r²SCAN gives cubic PdAl2 (Fm-3m) a magnetization M of 0.0 μB per atom.
HSE predicts that ZnTe (P6422) has a calculated E_g^dir of 1.44 eV. Experiment gives ZnTe (sphalerite, F-43m) a band gap of 2.25 eV (at Γ).
r²SCAN predicts that monoclinic AgAuBr2Cl2 (C2/c) has an electron DOS mass of 1.51 m_e, a m*_e along the lightest axis of 0.66 m_e, an effective electron mass m_n* in the direction of largest mass of 3.96 m_e, a vertical energy gap from the conduction band edge to the next band up of 0.52 eV, a hole DOS mass of 8.33 m_e and a lowest hole effective mass in any crystal direction of 1.46 m_e.
derived from perturbation theory for the dielectric response (r²SCAN) predicts that monoclinic ZrS3 (P21/m) has a highest principal index of refraction of 2.88 and a maximum principal-axis Born charge Z* for Zr of 5.68 e.
r²SCAN predicts that monoclinic NaAsF6 (Cm) has an E_f of -2.5 eV atom⁻¹.
r²SCAN+rVV10 gives trigonal LiGeSbTe3 (P3m1) a calculated energy band gap of 0.8 eV.
r²SCAN gives KNdPdO3 (C2/m) an E_f of -2.2 eV atom⁻¹.
r²SCAN predicts that hexagonal K2GeCl6 (P63mc) (remark: without LO-TO splitting) has a maximum zone-center phonon frequency (no LO-TO splitting) of 341 1/cm.